DFT results

compound  system  theory  remark  electron affinity [eV]
BiIn3Se3Te3  nanosheet  HSE06@PBE  doubtful  5.2
InGaSSe  nanosheet  DFT (r2SCAN)  doubtful  4.3
Ga2SeS  nanosheet  DFT-PBE  doubtful  4.2
In5GaSe6  nanosheet  optB86b-vdW  doubtful  4.6
CdH2O2  nanosheet  PBEsol+D3(BJ)  -  2.0
Bi2Se2Te  nanosheet, in-plane strain: +0.8%, biaxial  DFT (LDA)  -  5.1
SbAsN2  nanosheet, in-plane strain: +1.5%, biaxial  DFT-PBE  -  3.1
MoS2  sheet, +1.6% uniaxial strain in its plane, at right angles to a shortest lattice vector  DFT-PBEsol  -  4.2
lead iodide  nanosheet  DFT-PBE  -  4.0
GeSb2S4  nanosheet, in-plane uniaxial ε = -1.2%, ⊥ shortest lattice translation  DFT (LDA)  doubtful  5.2
WMoSe4  nanosheet, in-plane uniaxial ε = +3.6%, ⊥ shortest lattice translation  DFT-PBE  -  3.7
gallium phosphide  nanosheet  PBE+D3(BJ)  -  4.2